First-principles data

C26H12S8 [P-1] by HSE06+D3(BJ) → calculated band gap 2.09 eV
AlLiO2 [P63/mmc, hexagonal] by MS2 → calculated band gap 4.10 eV
Nb2La2C3 [C2/m, monoclinic] by optPBE-vdW → calculated band gap 0.00 eV
PtTiMoS6 [P3m1] by DFT-HSE06 → calculated band gap 0.00 eV
ZnSn2PbTe4 [Pmm2, orthorhombic] by TPSS → calculated band gap 0.00 eV
TeAsI [P21/m, monoclinic] by sX-LDA → calculated band gap 1.03 eV
NiPt3 [P4/mmm] by OFR2 (remark: not the ground state) → calculated band gap 0.00 eV
SnTaHf2S8 [P3m1, trigonal] by r2SCAN-L → calculated band gap 0.00 eV
ZnAg2SiS4 [Pc, monoclinic], [001] axis strained by +1.5%, remaining dimensions unchanged by DFT-HSE06 → calculated band gap 2.92 eV [experimental value: unstrained ZnAg2SiS4 (monoclinic, Pc): band gap 3.28 eV (direct)]
ZnNaAs [P63/mmc, hexagonal] by DFT-HSE06 → calculated band gap 1.23 eV
ZnAg2GeSe2Te2 [C2, monoclinic], at the lattice parameters of Ag2ZnSiSe2Te2 by HSE12 → calculated band gap 0.92 eV
ZrGaCd2 [I4/mmm] by MS1 → calculated band gap 0.00 eV
Cr2TiHf3Si4 [Amm2, orthorhombic], uniaxial strain ε = +2% along [100] by HSEsol+SOC → calculated band gap 0.00 eV
Lu2AuCu [Pmc21] by PBEsol+D3(BJ) → calculated band gap 0.00 eV
PtV [P4/nmm, tetragonal], at the lattice parameters of VNi by DFT-HSE06 → calculated band gap 0.00 eV
Pt2NbSSe5 [P3m1, trigonal] by DFT-HSE06 → calculated band gap 0.00 eV